First-principles data

SiF2 on 2×1-reconstructed Si0.5Ge0.5(100) with both atoms of each dimer capped by one H, coverage 0.82 per nm², reacted: its Si on 1 Ge and 1 Si, inserted into a surface bond, and in the surface 1 Ge-Si bond opened / RPBE-D3//r2SCAN+rVV10 (remark: not checked against measurements; one random arrangement of the alloy; other products may be lower) / reactive adsorption energy E_ads vs. gas-phase adsorbate (more negative = stronger binding): -1.66 eV
wurtzite GaN (space group P63mc), vacancy of Ga next to interstitial F, in its lowest form at each charge / DD-r2SCAN (remark: not checked against measurements) / algebraically smallest eigenvalue of Pij, the elastic dipole tensor, in the -2 charge state with EF at the valence-band edge (positive if the crystal expands): 8.1 eV / median eigenvalue of Pij for q = -2 and EF = Ev (positive = lattice expansion): 10.0 eV / elastic dipole tensor, max. principal value (q = -2, EF at VBM, > 0 for expansion): 14.1 eV
one Ti atom on free-standing monolayer 1H-MoSe2 with one Mo vacancy, where it lands, in a periodic sheet of 80 atoms / r2SCAN+rVV10 / highest occupied eigenvalue aligned to the electrostatic vacuum potential on the atom's side: -5.50 eV / absolute LUMO level on the vacuum scale, atom side: -5.20 eV
C-doped GaAs (F-43m, 6.25% of As sites substituted, 1.4×10²¹ cm⁻³), periodic array of neutral dopants, at the undoped r2SCAN lattice, no spin-orbit coupling / LAK on r2SCAN geometries (remark: not checked against measurements) / dopant scattering strength for holes 0.29 eV from the band edge at scattering vector 0.78 Å⁻¹, as rms matrix element times cell volume: 44 eV Å³
elementary step Al(CH3)2ClF* → Al(CH3)ClF* + CH3* on Al-terminated γ-phase TiAl(110) / harmonic transition-state theory on RPBE//rev-vdW-DF2 / log10 k_fwd (s⁻¹) at 200 °C: 0.6 / log10 k_fwd (s⁻¹) at 300 °C: 2.5 / log10 k_fwd (s⁻¹) at 400 °C: 3.9 / log10 of the reverse reaction rate per site in s⁻¹ at unit coverages and 300 °C: 3.3
a-HfO2 with OH coverage of 6.7 nm⁻², surface Hf atom (bonded to 6 O, and to O of the adsorbate; 3.2 Å below the adsorbate-free surface's top heavy atom) beside intact adsorbed acetic acid, coverage 0.84 per nm² / HSE06 ΔSCF on r2SCAN+rVV10 geometries (remark: its lab check passed, but had no case like this; one small patch, and a learned potential made the glass; less sure for a transition metal in a compound) / binding energy offset of the hafnium 4f7/2 photoemission peak from the substrate's own peak: 0.41 eV
the gas-phase reaction CHCCHCCHCHO → CHCCHCCH + HCO / ωB97M-V//PBE0-D3(BJ) (remark: not checked against measurements) / ΔH_rxn at 298 K: 295.1 kJ mol⁻¹
NbCl5 on am-SiO2 with a surface OH concentration of 4.1×10¹⁴ cm⁻², coverage 0.69 per nm², intact / ωB97M-V//r2SCAN+rVV10 (remark: the same calculation in r2SCAN+rVV10 missed its lab check; one small patch, and a learned potential made the glass; the surface is metastable, as it has a lower form) / E_slab+ads − E_slab − E_ads,free: -1.15 eV
a stack of orthorhombic HfO2(100) on amorphous SiO2, interface 2 / DFT-r2SCAN (remark: one small model of the interface; the same calculation in HSE06 missed its lab check) / valence band offset (VBM of orthorhombic HfO2 less that of amorphous SiO2): 0.35 eV / conduction band offset (CBM of amorphous SiO2 less that of orthorhombic HfO2): 1.13 eV
dissociative attachment of a free electron to RuO3F2 (gas phase, products RuO3F⁻ and F) / PBE0-D3(BJ)//ωB97X-D3(BJ) (remark: not checked against measurements) / 0 K thermochemical limit for the reaction: -1.84 eV
Cu2O(100) model of the Cu native oxide, with 5.6 bridging OH sites per nm², reaction O-H* + Hf(MeCp)2Me(OMe) → O-Hf(MeCp)2Me* + MeOH (Hf(MeCp)2Me(OMe) = methoxo(methyl)bis(methylcyclopentadienyl)hafnium), 1.43 nm² cell / rev-vdW-DF2//r2SCAN+rVV10 (remark: r2SCAN+rVV10 missed its lab check on barriers) / activation energy from the adsorbed state: 0.70 eV / transition-state level, with the zero of energy at the separated reactants: -0.23 eV
*SiF(CH3)2 → *Si(CH3)2 + *F over Ir(111) / harmonic transition-state theory on rev-vdW-DF2 (remark: this method missed its lab check on barriers) / log10 k_fwd (s⁻¹) at 200 °C: -0.2 / log10 k_fwd (s⁻¹) at 300 °C: 2.1 / log10 k_fwd (s⁻¹) at 400 °C: 3.7 / log10 of the reverse reaction rate per site in s⁻¹ at unit coverages and 300 °C: 10.3
the reaction CCHC(CHC)CHC* → CCHCCHC* + CHC* on Ni(111) / rev-vdW-DF2 / stretched C–C distance of the dissociating bond in the transition state: 1.98 Å / abs(ν_imag) at the TS, rigid slab: 418 cm⁻¹ / q_Bader(ads) at the TS: -1.54 e / ZPVE correction to the forward barrier height: -0.10 eV
tetragonal perovskite PbTiO3, As-for-O substitution, on the 1b site with 1 Ti neighbours at a mean 1.76 Å / r2SCAN with HSE06 band edges (remark: a charge may not be stable; such peaks were too low in GaN; this method missed its lab check on levels) / vertical emission energy for radiative electron capture by the 0 state: 1.02 eV
amorphous phase of In-Ga-Zn-O with 5:1:3 cation stoichiometry, random O atom, defect-free / LAK with a full core hole on r2SCAN geometries (remark: such values missed their lab check; a learned potential made the glass) / photon energy at which the O K-edge cross-section first reaches 0.25 Mb, averaged over the 3 sites bonded to 2 In and 1 Zn (1 eV broadening, calibrated to the measured ZnO peak): 531.16 eV / photon energy at which the O K-edge cross-section first reaches 0.25 Mb, averaged over the 7 sites bonded to 2 In and 2 Zn (1 eV broadening, calibrated to the measured ZnO peak): 531.78 eV / average K-edge X-ray absorption threshold of the 4 oxygen sites bound to 3 In, taken where the cross section reaches 0.25 Mb with 1 eV broadening and calibration against the measured peak of ZnO: 531.24 eV / photon energy at which the O K-edge cross-section first reaches 0.25 Mb, averaged over the 5 sites bonded to 3 In and 1 Zn (1 eV broadening, calibrated to the measured ZnO peak): 531.57 eV / O K-edge NEXAFS centroid position (528 to 548 eV, broadened by 1 eV, energy axis calibrated on the experimental ZnO peak, mean of 32 absorbing sites): 538.36 eV / centre of gravity of the oxygen K-edge X-ray absorption from 528 to 548 eV, with 1 eV broadening and the energy scale set by the measured ZnO peak, smallest of 32 site values: 537.92 eV
first transition state in the aqueous oxidation of the Si-Ge bond of Si(GeH3)(OH)2-GeH3 (a cluster model of SiGe) by H2O2 with H3O⁺, 3 further explicit waters, etchant at 1 mol/L, its parts already together, multistep oxidation; at this point: Si-O forms and 2 H transfers / B3LYP-D4/C-PCM / Si(central)–Ge(leaving) bond length: 2.399 Å / modulus of the imaginary frequency ωi: 231 cm⁻¹ / r(Si–O, forming): 2.283 Å / ∠(forming bond, bond to LG): 83 deg
lone Cr atom on a substrate-free pristine GaSe single layer / HSE06+rVV10 on r2SCAN+rVV10 geometries (remark: the same calculation in r2SCAN+rVV10 missed its lab check) / Eb at the lowest-energy site, relative to the free atom (positive = bound): 0.94 eV / ETS − E_free atom for penetration through the sheet: 0.04 eV
hcp Co (space group P63/mmc, hexagonal), substitutional P atom / DFT-PBEsol (remark: the same calculation in RPBE missed its lab check) / relaxation volume: -1.4 Å^3 / rate of change of formation energy with (001) in-plane biaxial tensile strain: 32 meV/% / strain derivative of the defect formation energy under uniaxial tension along [100]: 9 meV/%
the gas-phase reaction Al(acac)(CH3)2 → Al(acac)(CH3) + CH3, acac: acetylacetonate / r2SCAN-D4//PBE0-D3(BJ) (remark: not checked against measurements) / ΔH_rxn at 298 K: 307.9 kJ mol⁻¹
substitutional nitrogen impurity (N_O) in amorphous In-Ga-Zn-O of composition In:Ga:Zn = 5:1:6, at an O site originally bonded to Zn at 2.02 Å, Zn at 2.03 Å, In at 2.17 Å, In at 2.19 Å / DFT-HSE06 (remark: a learned potential made the glass; not checked against measurements, and a related check on crystals missed; the RPA puts such levels lower in energy; one site in one model) / (+1/−1) level's depth below the conduction band minimum: 0.36 eV
Er-substituted GaN in the rocksalt structure (Er cation-site fraction 16.7%), stress-free, one quasi-random Ga40Er8N48 cell / DFT-r2SCAN (remark: not checked against measurements) / a-axis lattice constant: 4.433 Å
the gas-phase reaction Cd(NH2)2 → Cd(NH2) + NH2 / PBE0-D3(BJ) (remark: not checked against measurements) / reaction enthalpy for bond cleavage at 298 K: 276.7 kJ mol⁻¹ / reaction entropy at 298 K and 1 bar: 153 J/(mol K)
the gas-phase reaction IF5 → IF4 + F / ωB97M(2)//PBE0-D3(BJ) (remark: not checked against measurements) / reaction enthalpy for bond cleavage at 298 K: 380.1 kJ mol⁻¹
otherwise adsorbate-free Si(001)-2×1 at +1.5% in-plane strain, reaction H* + H* → H2(g) (recombinative desorption) at the two atoms of one dimer (Si-H and Si-H), 2.44 nm² cell / transition-state theory on r2SCAN+rVV10 (remark: this method missed its lab check on barriers) / log10(k/s⁻¹) at 400 °C: -4.6 / log10(k/s⁻¹) at 600 °C: -0.4 / log10(k/s⁻¹) at 800 °C: 2.2 / log10(k/s⁻¹) at 1000 °C: 4.0